First-principles data

Calculations on Li on Mg's site next to N on O's site in MgO (Fm-3m) (charge +1, spin 1/2, about C1 symmetry) with r²SCAN on HSE06 geometries (remark: this charge is never the stable one) yield a spin population summed over all Li atoms of 0.00 electrons, a spin population summed over all Mg atoms of 0.06 electrons, a spin population summed over all N atoms of 0.70 electrons and a spin population summed over all O atoms of 0.24 electrons.